Calculated properties

Crystal & Symmetry & Case & Method & Result \\
\hline
monoclinic Ca2LaNbO6 (calcium lanthanum niobium oxide) & Pc, #7 & molybdenum-on-niobium substitution (Mo_Nb), 1 of 4 replaced & r2SCAN+D3(BJ) & net spin moment of the cell 1 μB; largest spin moment on one atom 0.573 μB \\
tetragonal CsLi2BaBr5 (cesium lithium barium bromide) & P4/mmm, #123 & selenium-on-bromine substitution (Se_Br) (6-fold site), 1 of 20 replaced & DFT (PBEsol) & substitution energy 3.0 eV \\